Calculations on a Zn atom (bonded to 4 O; 3.42 Å from the defect) at an O vacancy (charge 0; the missing O was bonded to 1 In, 1 Ga and 1 Zn; nearest metals Ga at 1.4 Å, Zn at 2.0 Å, In at 2.0 Å, In at 3.3 Å and Zn at 3.4 Å) in amorphous In-Ga-Zn oxide (In:Ga:Zn = 2:3:1) with LAK on r2SCAN geometries (remark: such values missed their lab check; a learned potential made the glass) yield a nuclear quadrupole coupling constant C_Q of ⁶⁷Zn of 26.6 MHz.
With HSE, we obtain for F on C's site next to interstitial N in 4H-SiC (space group P63mc) (4H polytype, charge +1, spin 1/2, on the hexagonal site of C, about Cs symmetry, nucleus: Si with 4 C at 1.88 to 1.90 Å, 3.02 Å from the atom with the most spin, mean of 2 alike) (remark: a lower, rearranged state exists; the isotropic part lacks core polarization) a ²⁹Si isotropic hyperfine coupling constant of -2.68 MHz and an axial spin-dipolar term b of the ²⁹Si A-tensor (A∥ = a_iso + 2b) of -0.89 MHz.
Calculations on Zn segregant at the Σ3 (111)[1-10] STGB in bcc Mo (minimum-energy interstitial configuration, one solute per 0.69 nm²) with r²SCAN (remark: this method missed its lab check) yield a segregation energy relative to a substitutional site in bulk Mo (negative = favorable segregation) of -0.13 eV.
With r2SCAN+rVV10 on rescaled rev-vdW-DF2 geometries, we obtain for TiSi2(111) (Strukturbericht C54, Si termination) with O on one top-plane Si site (cell edges a₀ < b₀ < c₀, O sits off the site in the optimized structure) (remark: the same calculation in rev-vdW-DF2 missed its lab check on pure metals; the clean surface is partly reconstructed) a substitution energy ΔE_sub (O reservoir: H2O gas minus H2, Si reservoir: solid Si) of -0.97 eV and a segregation energy ΔE_seg referenced to a like site 4.4 Å beneath the surface (negative values favour this site) of -2.58 eV.